First-principles data

compound & symmetry & functional & remark & formation energy [eV per atom] \\
\hline
monoclinic ordered Sr0.5Ca0.5Ru2Ga5 & C2/m & rVV10 & doubtful: it includes the strain energy of another functional's geometry & -0.27 \\
SrSbS2I & P21/m & HSE & doubtful: it includes the strain energy of another functional's geometry & -1.17 \\
tetragonal Zr2Pt12CuAg intermetallic & I4/mmm & mBEEF & doubtful: it includes the strain energy of another functional's geometry & -0.61 \\
tetragonal Ti3TaRu4 intermetallic & P4/mmm & HSE & doubtful: it includes the strain energy of another functional's geometry & -0.89 \\